Relaxed structures from a DFT study of Ga on As's site in GaAs (F-43m)

They can include metastable forms and reference structures, such as a clean host or a free molecule. Learned potentials proposed many of the starting structures, and made any amorphous part.

A periodic cell (As127Ga129, charge -1, net moment 1 μB), relaxed in r2SCAN:
256
Lattice="-11.3357 11.3357 11.3357 11.3357 -11.3357 11.3357 11.3357 11.3357 -11.3357" pbc="T T T"
Ga 11.332 8.502 -8.503
Ga 8.5 11.332 -8.502
As 12.752 7.089 -7.083
As 9.918 9.918 -7.084
Ga 11.336 5.671 -5.666
Ga 8.5 8.502 -5.671
Ga 8.507 14.148 -5.656
As 7.084 4.251 -4.252
As 9.92 7.089 -4.251
As 7.067 9.901 -4.252
As 4.252 12.753 -4.25
As 12.753 4.253 -4.249
As 9.893 12.725 -4.231
Ga 5.667 2.835 -2.833
Ga 17.003 2.833 -2.835
Ga 2.831 5.664 -2.833
Ga 8.503 5.67 -2.837
Ga 14.17 5.672 -2.833
Ga 5.657 8.491 -2.837
Ga 11.337 8.512 -2.836
Ga 2.834 11.336 -2.835
Ga 8.483 11.316 -2.841
Ga 5.673 14.167 -2.832
Ga 2.834 16.999 -2.836
As 1.417 1.417 -1.415
As 7.085 1.418 -1.418
As 12.752 1.415 -1.417
As 18.421 1.418 -1.418
As 4.25 4.25 -1.415
As 9.926 4.253 -1.424
As 15.586 4.251 -1.417
As 1.415 7.083 -1.415
As 7.085 7.085 -1.419
As 12.753 7.09 -1.417
As 4.249 9.918 -1.418
As 9.916 9.92 -1.415
As 7.084 12.749 -1.413
As 1.416 12.753 -1.417
As 4.252 15.586 -1.417
Ga 5.666 0.001 0
Ga 11.334 0.002 0.005
Ga 17.002 0 -0.001
Ga 2.835 2.832 0.006
Ga 8.512 2.837 -0.01
Ga 14.168 2.833 0
Ga 19.838 2.831 0
Ga 0.005 5.662 0.007
Ga 5.671 5.669 -0.001
Ga 11.338 5.671 -0.002
Ga 2.836 8.5 0
Ga 8.504 8.503 -0.002
Ga -0.001 11.335 0.001
Ga 5.667 11.337 -0.001
Ga 2.834 14.171 0
Ga 8.483 14.177 0.02
Ga 2.83 19.827 -0.01
As 7.083 -1.416 1.419
As 12.75 -1.399 1.435
As 18.419 -1.418 1.416
As 4.254 1.413 1.417
As 9.918 1.42 1.418
As 15.585 1.418 1.418
As 21.252 1.414 1.414
As 1.419 4.248 1.424
As 18.419 4.248 1.416
As 7.102 4.253 1.4
As 12.752 4.252 1.418
As -1.413 7.08 1.425
As 4.253 7.086 1.414
As 9.921 7.085 1.417
As 1.42 9.92 1.416
As 7.086 9.92 1.416
As 12.752 9.916 1.42
As -1.419 12.751 1.417
As 4.249 12.754 1.418
As 9.916 12.751 1.416
As 1.415 15.586 1.418
As 7.067 15.588 1.435
As -1.418 18.418 1.417
As 4.248 18.421 1.418
As 1.415 21.236 1.4
Ga 5.665 -2.832 2.838
Ga 11.332 -2.832 2.834
Ga 2.826 -0.019 2.816
Ga 8.499 0.002 2.838
Ga 14.166 0.01 2.845
Ga 0.01 2.812 2.84
Ga 5.686 2.841 2.816
Ga 11.332 2.837 2.836
Ga 17.002 2.831 2.835
Ga -2.83 5.658 2.838
Ga 2.855 5.657 2.84
Ga 8.501 5.671 2.833
Ga 14.171 5.668 2.835
Ga 0.009 8.498 2.838
Ga 5.671 8.502 2.834
Ga 11.338 8.501 2.835
Ga -2.832 11.331 2.837
Ga 2.836 11.336 2.835
Ga 8.504 11.338 2.833
Ga -0.001 14.168 2.835
Ga 5.657 14.173 2.845
Ga -2.834 17 2.835
Ga 2.83 17.006 2.836
As 4.252 -1.416 4.25
As 1.436 1.389 4.226
As 7.083 1.415 4.25
As 18.416 1.414 4.25
As 4.278 4.231 4.226
As 4.253 9.922 4.25
As -4.252 12.751 4.25
As 7.084 -4.25 4.254
As 9.917 -1.417 4.254
As 15.583 -1.418 4.251
As 12.749 1.425 4.259
As -1.413 4.233 4.256
As 9.914 4.251 4.253
As 15.588 4.252 4.253
As -4.244 7.08 4.256
As 1.434 7.08 4.256
As 7.085 7.084 4.251
As 12.752 7.082 4.254
As -1.413 9.911 4.256
As 9.921 9.919 4.25
As 1.415 12.751 4.253
As 7.085 12.755 4.251
As -1.415 15.586 4.254
As 4.242 15.589 4.259
As -4.252 18.418 4.25
Ga 2.775 2.892 5.647
Ga 5.665 -5.664 5.671
Ga 2.831 -2.823 5.671
Ga 8.502 -2.835 5.671
Ga 14.166 -2.836 5.666
Ga -0.004 0.017 5.664
Ga 5.661 0.006 5.678
Ga 11.331 0.002 5.671
Ga 17.001 -0.004 5.667
Ga 8.491 2.836 5.671
Ga 14.17 2.837 5.672
Ga -5.662 5.662 5.674
Ga -0.003 5.67 5.666
Ga 5.65 5.671 5.664
Ga 11.332 5.666 5.669
Ga -2.83 8.498 5.678
Ga 2.855 8.496 5.679
Ga 8.501 8.503 5.665
Ga -5.668 11.335 5.668
Ga 0.005 11.329 5.674
Ga 5.671 11.337 5.667
Ga -2.834 14.168 5.668
Ga 2.831 14.169 5.672
As 7.084 -7.084 7.085
As 9.921 -4.254 7.086
As 15.578 -4.259 7.082
As 4.249 -4.246 7.087
As 1.415 -1.406 7.084
As 7.087 -1.42 7.085
As 12.751 -1.417 7.085
As 4.235 1.432 7.053
As 9.913 1.418 7.087
As -4.245 4.248 7.088
Ga 1.454 4.213 7.123
As 12.75 4.25 7.086
As 7.073 4.252 7.084
As -7.084 7.083 7.084
As -1.413 7.08 7.103
As 4.278 7.11 7.104
As 9.914 7.083 7.085
As -4.252 9.92 7.088
As 1.419 9.912 7.088
As 7.102 9.936 7.083
As -7.086 12.753 7.085
As -1.416 12.751 7.084
As 4.25 12.751 7.086
Ga -0.022 2.892 8.444
Ga 2.775 5.689 8.444
Ga 11.339 -8.499 8.503
Ga 8.502 -5.668 8.504
Ga 5.665 -2.826 8.505
Ga 11.335 -2.835 8.504
Ga 2.827 0.034 8.495
Ga 8.494 0.002 8.505
Ga 5.633 2.841 8.495
Ga 11.331 2.833 8.503
Ga -2.829 5.657 8.524
Ga 8.491 5.665 8.499
Ga -5.669 8.501 8.505
Ga 0.01 8.496 8.524
Ga 5.686 8.52 8.495
Ga 11.332 8.5 8.499
Ga -8.504 11.336 8.503
Ga -2.833 11.336 8.505
Ga 2.835 11.33 8.504
Ga 8.512 11.346 8.499
Ga 0.003 14.169 8.499
As 9.919 -7.084 9.921
As 7.084 -4.249 9.921
As 4.243 -1.405 9.912
As 9.917 -1.417 9.921
As 1.385 1.432 9.904
As 7.072 1.424 9.912
As -1.442 4.231 9.947
As 9.913 4.249 9.918
As 4.235 4.283 9.904
As -4.255 7.086 9.922
As 1.436 7.109 9.947
As 7.083 7.086 9.92
As 12.749 7.077 9.911
As -7.087 9.918 9.918
As -1.419 9.922 9.922
As 4.254 9.919 9.923
As 9.918 9.918 9.916
Ga 5.668 -5.668 11.337
Ga 2.837 -2.826 11.334
Ga 8.504 -2.837 11.341
Ga 0.009 0.006 11.33
Ga 5.664 0.003 11.333
Ga 2.827 2.841 11.302
Ga 8.494 2.831 11.334
Ga -5.67 5.669 11.34
Ga -0.004 5.671 11.319
Ga 5.661 5.658 11.33
Ga 11.331 5.665 11.334
Ga -2.835 8.502 11.34
Ga 8.499 8.498 11.334
Ga 11.334 11.331 11.334
Ga 2.826 8.52 11.355
As 4.243 1.424 12.741
As 1.415 4.252 12.742
As 4.252 -4.249 12.753
As 7.084 -1.417 12.753
As 7.087 4.251 12.755
As -1.417 7.084 12.753
As 4.252 7.086 12.752
Ga 5.672 -2.837 14.173
Ga 2.836 0.002 14.162
Ga 0.002 2.836 14.159
Ga 5.665 2.831 14.162
Ga -2.836 5.671 14.17
Ga 2.831 5.665 14.159
Ga 5.665 8.498 14.168
As 4.252 -1.417 15.585
As 1.418 1.418 15.582
As 4.249 4.249 15.582
As -1.416 4.251 15.583
As 1.416 7.083 15.583
Ga 2.835 -2.835 17.004
Ga 0.002 0.002 17
Ga -2.833 2.837 17.001
Ga 2.834 2.833 16.999
Ga 0.001 5.666 17
Ga 5.665 5.665 17
As 1.416 -1.417 18.42
As -1.41 1.425 18.418
As 1.418 4.25 18.419

A periodic cell (As127Ga129, charge -2), relaxed in r2SCAN:
256
Lattice="-11.3357 11.3357 11.3357 11.3357 -11.3357 11.3357 11.3357 11.3357 -11.3357" pbc="T T T"
Ga 11.338 8.504 -8.506
As 7.098 7.099 -7.086
As 12.752 7.085 -7.085
As 9.925 9.926 -7.086
As 7.084 12.753 -7.085
Ga 8.508 8.509 -5.672
As 7.078 4.252 -4.25
As 4.251 7.079 -4.25
As 9.917 7.085 -4.252
As 7.084 9.918 -4.252
Ga 17.006 2.839 -2.833
Ga 8.496 5.663 -2.839
Ga 14.164 5.661 -2.841
Ga 5.662 8.497 -2.839
Ga 11.33 8.501 -2.831
Ga 8.5 11.331 -2.831
Ga 5.66 14.165 -2.841
Ga 2.838 17.007 -2.832
As 7.098 1.415 -1.403
As 12.752 1.417 -1.417
As 18.406 1.419 -1.403
As 9.917 4.249 -1.417
As 4.251 4.252 -1.423
As 15.584 4.252 -1.417
As 1.415 7.099 -1.403
As 7.083 7.083 -1.418
As 12.75 7.071 -1.43
As 4.249 9.918 -1.417
As 9.92 9.921 -1.414
As 1.416 12.753 -1.417
As 7.071 12.751 -1.43
As 4.251 15.585 -1.417
As 1.418 18.407 -1.403
Ga 11.338 -0.004 0.002
Ga 16.996 0.005 0.007
Ga 2.83 2.831 -0.015
Ga 8.508 2.829 0.007
Ga 14.166 2.838 0.002
Ga 5.662 5.663 -0.005
Ga 11.33 5.671 -0.001
Ga 2.829 8.509 0.007
Ga 8.5 8.501 -0.001
Ga 14.15 8.496 -0.005
Ga 5.67 11.331 -0.001
Ga 11.332 11.333 0.029
Ga 2.838 14.167 0.002
Ga 8.496 14.151 -0.005
Ga 0.004 16.997 0.007
As 7.084 -1.418 1.419
As 18.42 -1.415 1.416
As 4.248 1.417 1.412
As 9.925 1.415 1.424
As 15.579 1.419 1.424
As 1.416 4.249 1.412
As 7.084 4.249 1.416
As 12.752 4.257 1.419
As -1.419 7.085 1.419
As 4.249 7.085 1.416
As 9.92 7.088 1.419
As 1.414 9.926 1.424
As 7.087 9.92 1.419
As 4.256 12.753 1.419
As 1.418 15.58 1.424
As -1.416 18.421 1.416
Ga 5.66 -2.827 2.839
Ga 2.831 0.003 2.83
Ga 8.503 -0.004 2.837
Ga 14.166 -0.004 2.837
Ga 19.839 0.003 2.83
Ga 0.002 2.832 2.83
Ga 5.665 2.831 2.83
Ga 11.338 2.838 2.837
Ga 17.001 2.838 2.837
Ga -2.827 5.661 2.839
Ga 2.831 5.666 2.83
Ga 8.5 5.671 2.829
Ga 14.166 5.683 2.838
Ga -0.005 8.504 2.837
Ga 5.67 8.501 2.829
Ga 11.332 8.53 2.831
Ga 2.837 11.339 2.837
Ga 8.53 11.333 2.831
Ga -0.004 14.167 2.837
Ga 5.683 14.166 2.838
Ga 2.838 17.002 2.837
As 4.243 4.244 4.249
As 7.071 7.071 4.249
As 7.07 -4.237 4.253
As 4.243 -1.41 4.253
As 9.92 -1.422 4.251
As 15.584 -1.422 4.251
As 1.416 1.417 4.251
As 7.084 1.417 4.251
As 12.752 1.417 4.251
As -1.41 4.244 4.253
As 9.92 4.257 4.251
As 15.584 4.257 4.251
As -4.238 7.071 4.253
As 1.416 7.085 4.251
As 12.752 7.101 4.251
As -1.423 9.921 4.251
As 4.256 9.921 4.251
As 9.91 9.911 4.274
As 1.416 12.753 4.251
As 7.1 12.753 4.251
As -1.423 15.585 4.251
As 4.256 15.585 4.251
Ga 8.496 8.496 5.649
Ga 5.67 -5.666 5.673
Ga 2.831 -2.832 5.672
Ga 8.5 -2.837 5.673
Ga 14.166 -2.849 5.665
Ga 0.002 0.003 5.672
Ga 5.665 0.003 5.672
Ga 11.338 -0.004 5.665
Ga 17.001 -0.004 5.665
Ga -2.832 2.831 5.672
Ga 2.831 2.831 5.672
Ga 8.503 2.838 5.665
Ga 14.166 2.838 5.665
Ga -5.667 5.671 5.673
Ga 0.002 5.666 5.672
Ga 5.66 5.661 5.663
Ga 11.339 5.683 5.665
Ga -2.837 8.501 5.673
Ga 2.838 8.504 5.665
Ga -0.004 11.338 5.665
Ga 5.683 11.339 5.665
Ga -2.85 14.166 5.665
Ga 2.837 14.167 5.665
Ga -0.005 17.002 5.665
As 12.775 -7.077 7.093
As 4.249 -4.251 7.086
As 9.92 -4.254 7.083
As 1.416 -1.415 7.091
As 7.084 -1.415 7.086
As 12.752 -1.422 7.083
As -1.416 1.417 7.091
As 4.249 1.417 7.091
As 9.925 1.419 7.078
As 15.579 1.415 7.078
As -4.251 4.249 7.086
As 1.417 4.249 7.091
As 7.084 4.252 7.083
As 12.752 4.257 7.083
As -1.416 7.085 7.086
As 4.251 7.085 7.083
As 9.918 7.091 7.086
As -4.254 9.92 7.084
As 1.418 9.926 7.078
As 7.09 9.918 7.086
As 12.729 9.911 7.093
As 9.91 12.73 7.093
As -7.077 12.776 7.093
As -1.423 12.752 7.083
As 4.256 12.753 7.083
As 1.414 15.58 7.078
Ga 8.5 -5.667 8.503
Ga 14.15 -5.662 8.508
Ga 5.662 -2.829 8.507
Ga 11.33 -2.837 8.503
Ga 2.83 0.004 8.517
Ga 8.508 0.005 8.495
Ga 14.166 -0.004 8.5
Ga 0.003 2.831 8.517
Ga 5.668 2.839 8.505
Ga 11.338 2.838 8.5
Ga -2.829 5.663 8.507
Ga 2.838 5.669 8.505
Ga 8.506 5.673 8.497
Ga -5.667 8.501 8.503
Ga 0.004 8.509 8.495
Ga 5.672 8.507 8.497
Ga 11.354 8.496 8.508
Ga -2.837 11.331 8.503
Ga 2.838 11.339 8.5
Ga 8.496 11.355 8.508
Ga -5.663 14.151 8.508
Ga -0.005 14.167 8.5
As 9.92 -7.086 9.916
As 7.083 -4.249 9.921
As 4.251 -1.417 9.925
As 9.917 -1.415 9.919
As 1.416 1.417 9.935
As 7.098 1.419 9.905
As 4.249 4.25 9.922
As -1.418 4.252 9.925
As 9.92 4.252 9.919
As -4.25 7.083 9.921
As 1.418 7.099 9.905
As 7.086 7.087 9.917
As -7.087 9.92 9.916
As -1.416 9.918 9.919
As 4.251 9.921 9.919
As 9.918 9.918 9.913
Ga 8.5 -8.497 11.333
Ga 5.662 -5.663 11.341
Ga 11.33 -5.666 11.333
Ga 8.496 -2.829 11.341
Ga 5.673 0.019 11.33
Ga 11.331 0.003 11.338
Ga 8.498 2.839 11.335
Ga -5.663 5.663 11.341
Ga 0.018 5.674 11.33
Ga 5.668 5.669 11.335
Ga -8.497 8.501 11.333
Ga -2.829 8.497 11.341
Ga 2.838 8.499 11.335
Ga 8.506 8.507 11.331
Ga -5.667 11.331 11.333
Ga 2.837 2.837 11.365
As 9.92 -9.918 12.747
As 1.44 -1.425 12.745
As -1.425 1.44 12.745
As 4.258 1.394 12.745
As 1.393 4.259 12.745
As -9.919 9.921 12.747
As 7.084 -7.084 12.755
As 4.251 -4.245 12.752
As 7.078 -1.417 12.752
As 9.913 1.417 12.755
As 7.081 4.25 12.755
As -4.246 4.252 12.752
As -7.084 7.085 12.755
As -1.418 7.079 12.752
As 4.249 7.082 12.754
As 1.417 9.913 12.755
Ga 5.673 -2.839 14.189
Ga 8.486 0.004 14.173
Ga 2.781 0.053 14.222
Ga 0.052 2.781 14.222
Ga 5.639 2.837 14.167
Ga 2.837 5.639 14.167
Ga -2.84 5.674 14.189
Ga 8.498 5.669 14.165
Ga 0.003 8.487 14.173
Ga 5.668 8.499 14.165
As 4.258 -1.425 15.564
Ga 1.416 1.417 15.587
As 7.068 1.417 15.587
As -1.425 4.259 15.564
As 4.258 4.259 15.61
As 1.416 7.069 15.587
Ga 2.837 -2.805 17.007
Ga 5.639 -0.003 17.007
Ga 0.052 0.053 16.951
Ga -2.806 2.837 17.007
Ga 2.781 2.781 16.951
Ga -0.004 5.639 17.007
Ga 5.673 5.674 16.985
As 4.249 -4.248 18.419
As -4.248 4.249 18.419
Ga 2.837 -0.003 19.809
Ga -0.004 2.837 19.809
As 1.416 1.417 21.238
Ga 0.003 0.004 22.656
